Computed values

With ωB97M-V//PBE0-D3(BJ), we obtain for the gas-phase reaction Cu(hfac) + H2O → Cu(OH) + Hhfac (hfac: hexafluoroacetylacetonato) (remark: not checked against measurements) a ΔH$_{rxn}$ at 298 K of 132.4 kJ/mol, a ΔG$_r$ at 298 K and 1 bar of 124 kJ/mol, a ΔG$_r$ at 500 K and 1 bar of 118 kJ/mol and a ΔG$_r$ at 700 K and 1 bar of 113 kJ/mol.

With ωB97M(2)//PBE0-D3(BJ), we obtain for the gas-phase reaction SiCl4 + NH3 → SiCl3(NH2) + HCl a ΔH$_{rxn}$ at 298 K of 14.0 kJ/mol.

Calculations on the gas-phase reaction SiH2(CH3)2 → SiH(CH3)2 + H with CCSD(T)//PBE0-D3(BJ) (remark: not checked against measurements) yield a Δ$_r$H(298 K) of 391.6 kJ/mol.

Calculations on the gas-phase reaction Y(MeCp)3 + H2O → Y(MeCp)2(OH) + MeCpH with ωB97M(2)//PBE0-D3(BJ) (remark: not checked against measurements) yield a ΔH$_{rxn}$ at 298 K of 20.4 kJ/mol.

With rev-vdW-DF2//PBE0-D3(BJ), we obtain for the gas-phase reaction Ta(CH3O)5 → Ta(CH3O)4 + CH3O (remark: not checked against measurements) a Δ$_r$H(298 K) of 415.8 kJ/mol.

With ωB97M-V//PBE0-D3(BJ), we obtain for the gas-phase reaction Ti(CH3)2Cp2 → Ti(CH3)Cp2 + CH3 a Δ$_r$H(298 K) of 166.0 kJ/mol.

With ωB97M-V//ωB97X-D3(BJ), we obtain for the gas-phase ligand-exchange reaction NbCl$_5$ + SiH(CH$_3$)$_3$ → NbHCl$_4$ + SiCl(CH$_3$)$_3$ (remark: not checked against measurements) a Δ$_r$H(298 K) of -22.3 kJ/mol, a Gibbs free energy of reaction at 100 °C and 1 bar of -27.4 kJ/mol, a Gibbs free energy of reaction at 200 °C and 1 bar of -29.0 kJ/mol, a Gibbs free energy of reaction at 300 °C and 1 bar of -30.7 kJ/mol and a Gibbs free energy of reaction at 400 °C and 1 bar of -32.5 kJ/mol.

Calculations on the gas-phase reaction GeMe3(NiPr2) → GeHMe3 + iPrN=CMe2 with ωB97M-V//PBE0-D3(BJ) (remark: not checked against measurements) yield a ΔH$_{rxn}$ at 298 K of 70.7 kJ/mol, a ΔG$_r$ at 298 K and 1 bar of 13 kJ/mol, a ΔG$_r$ at 500 K and 1 bar of -26 kJ/mol and a ΔG$_r$ at 700 K and 1 bar of -64 kJ/mol.

Calculations on the gas-phase reaction Ge(OtBu)4 + HF → GeF(OtBu)3 + tBuOH with r2SCAN-D4//PBE0-D3(BJ) (remark: not checked against measurements) yield a ΔH$_{rxn}$ at 298 K of -27.3 kJ/mol.

With r2SCAN-D4//ωB97X-D3(BJ), we obtain for the gas-phase abstraction Ni(EtCp)2 + OH → Ni(cyclo[C(CHCH3)CHCHCHCH])(EtCp) + H2O (remark: the same calculation in ωB97M-V missed its lab check on transition metals' reaction enthalpies) a Δ$_r$H(298 K) of -161.1 kJ/mol.

Calculations on the gas-phase reaction cyclo[CH(SiI3)CHCHCHCH] → cyclo[CHCHCHCHCHI] + SiI2 with ωB97M(2)//PBE0-D3(BJ) (remark: not checked against measurements) yield a Δ$_r$H(298 K) of 281.3 kJ/mol.

Calculations on the gas-phase reaction TaCl4(StBu) → TaCl4(SH) + Me2C=CH2 with CCSD(T)//PBE0-D3(BJ) (remark: not checked against measurements) yield a ΔH$_{rxn}$ at 298 K of 73.4 kJ/mol.